DFT results

compound & case & functional & remark & energy of mixing from TiSSe and TiSTe as such sheets [meV/atom] \\
\hline
Ti2S2TeSe & sheet & CHGNet 0.3.0 (machine-learned potential) & doubtful: the cell and its end members may not have kept one structure & -4.188 \\